First-principles data

La₄PPdSSe (P2/m) by LAK (remark: doubtful: it includes the strain energy of another functional's geometry) => excess enthalpy over a mechanical mixture of P2/m La₄PdPS₂ and P2/m La₄PdPSe₂ -1.330 meV atom⁻¹